Simulation summary

- Cr6UP4 [Pmmn, orthorhombic]: r2SCAN largest sphere-integrated spin magnetisation 2.93 μ_B
- ScPd2In2 [R-3m]: r2SCAN interband contribution to ε_2 at 0.5 eV 21, interband contribution to ε_2 at 0.75 eV 32, interband contribution to ε_2 at 1 eV 37, interband contribution to ε_2 at 1.25 eV 41, interband contribution to ε_2 at 1.5 eV 26, interband contribution to ε_2 at 2 eV 19
- La8RuCu2 [C2/m]: r2SCAN EFG V_zz (Ru) 12.0 ×10²¹ V/m², electric field gradient asymmetry η at the ruthenium nucleus 0.98, Ru quadrupolar coupling constant C_Q (absolute value) 133 MHz, maximum ruthenium nuclear quadrupole resonance (NQR) frequency 35.3 MHz, EFG V_zz (Cu) 2.22 ×10²¹ V/m², electric field gradient asymmetry η at the copper nucleus 0.04
- Zn11Eu [I4_1/amd, tetragonal]: r2SCAN EFG V_zz (Eu) -1.09 ×10²¹ V/m², electric field gradient asymmetry η at the europium nucleus 0.00, Eu quadrupolar coupling constant C_Q (absolute value) 23.8 MHz, maximum europium nuclear quadrupole resonance (NQR) frequency 7.15 MHz
- VSe3 [P2_1/m, monoclinic]: r2SCAN+rVV10 largest sphere-integrated spin magnetisation 1.36 μ_B
- C9H10AsNO4 [P-1, triclinic]: r2SCAN+rVV10 hydrostatic pressure coefficient of the energy gap -31.2 meV/GPa, theoretical ∂E_g/∂(ln V) 0.42 eV, theoretical volume deformation potential of the minimum direct band gap 0.49 eV, hydrostatic bulk modulus 13.4 GPa
- AlYC [Cmcm, orthorhombic]: r2SCAN+rVV10 bare intraband plasma frequency ħω_p 2.76 eV, lowest bare plasma energy over all polarisations 2.33 eV, position of the lowest plasmon resonance 16.76 eV, solar-weighted absorptance of an optically thick sample 57 %, visible transmittance T_vis at a film thickness of 10 nm 33 %, width of the energy range where the principal components of Re ε differ in sign 0.00 eV
- Cu2MgBaSi2 [P-3m1, trigonal]: r2SCAN EFG V_zz (Ba) -7.62 ×10²¹ V/m², electric field gradient asymmetry η at the barium nucleus 0.00, Ba quadrupolar coupling constant C_Q (absolute value) 43.5 MHz, maximum barium nuclear quadrupole resonance (NQR) frequency 21.7 MHz, EFG V_zz (Mg) 0.53 ×10²¹ V/m², electric field gradient asymmetry η at the magnesium nucleus 0.00
- SrH2Se2O6 [P-1, triclinic]: HSE06 theoretical direct band gap 5.87 eV, bandgap calculated with spin–orbit coupling (SOC) 5.79 eV
- IrLi4O5 [I4/m, tetragonal]: r2SCAN energy above hull (E_hull) 54 meV per atom, cohesive energy (E_coh) 4.40 eV/atom, D_calc 5.78 g/cm^3, ΔH_f (incl. SOC) -1.647 eV/atom
- Ac6SbO12 [R-3, rhombohedral]: r2SCAN μ_0M_s 0.035 T, spin polarization at E_F -94 %
- Sn2IrLa [Cmcm, orthorhombic]: r2SCAN L* 75, redness (a*) 1, color parameter b* 3, metric chroma C*_ab 3
- InZnCoZr [F-43m, cubic]: r2SCAN net magnetic moment μ 0.00 μB/atom
- NaBO4H4 [P2_1/c, monoclinic]: r2SCAN+rVV10 hydrostatic pressure coefficient of the energy gap 118 meV/GPa, theoretical ∂E_g/∂(ln V) -3.79 eV, theoretical volume deformation potential of the minimum direct band gap -3.79 eV, hydrostatic bulk modulus 32.1 GPa
- V2WRh9 [R-3m]: r2SCAN density of electronic states at ε_F 0.57 per eV per atom
- GdBiBr6 [C2]: r2SCAN+rVV10 electron effective mass for density of states calculations 31 m_e, effective density of states for electrons at T = 300 K 4.4e+21 per cm³, energy offset of the next same-spin conduction band 0.01 eV, energy separation to the opposite-spin conduction band minimum 0.69 eV, effective mass of holes 2.1 m_e, hole eff. mass (in-plane) 2.0 m_e